* intermetallic CaTb2Mg2 (I4/mmm): PBE (remark: 4f moments left out) magnetic moment 0.00 μB per atom
* SrLa3MgNiO8 (Cm): r²SCAN+U (remark: the magnetic order is undecided) magnetic moment 0.00 μB per atom
* Yb3Al2O5F2 (I4/mmm): r2SCAN magnetic moment 0.00 μB per atom
* sodium chromium oxide NaCrO2 (R3m): r²SCAN+U magnetic moment 0.00 μB per atom
* intermetallic DyPt2Al (P63/mmc): r2SCAN (remark: 4f moments left out) magnetic moment 0.00 μB per atom
* lithium bismuth sulfide LiBiS2 (I41/amd): PBE magnetic moment 0.00 μB per atom
* La3BiO4Cl4 (P4mm): r²SCAN+D3 magnetic moment 0.00 μB per atom
* cesium cobalt vanadium fluoride Cs2CoVF6 (Pmma): r2SCAN magnetic moment 0.00 μB per atom
* cerium yttrium sulfide CeY3S6 (P21/m): r2SCAN (remark: the magnetic order is undecided) magnetic moment 0.10 μB per atom
* cesium gold antimonide CsAuSb (Cmcm): r2SCAN magnetic moment 0.00 μB per atom
* SrSO4 (F-43m): r2SCAN magnetic moment 0.00 μB per atom
* cinnabar HgTe: r2SCAN magnetic moment 0.00 μB per atom
* CuMnFeS3 (Cm): r2SCAN magnetic moment 0.00 μB per atom
* rutile NiF2 (P42/mnm): PBE magnetic moment 0.00 μB per atom
* Heusler Co2ZrAl: r2SCAN magnetic moment 0.00 μB per atom; vs observed: saturation moment per atom 0.15 μB (L2_1)
* CoFeO2(OH)2 (Pm): r²SCAN+rVV10 magnetic moment 0.00 μB per atom